Computed values

| formula | system | method | remark | segregation energy from its most stable site in bulk W (negative if bound) [eV] |
|---|---|---|---|---|
| O interstitial at the asymmetric Σ27 (1 -4 1)/(-11 -4 5) grain boundary in bcc W (θ = 35.4°) | rank 29 among 88 sites, lowest MLIP energy first, solute density 0.78 nm⁻² | PBEsol | not checked against measurements; the solute changed the boundary's structure | -2.33 |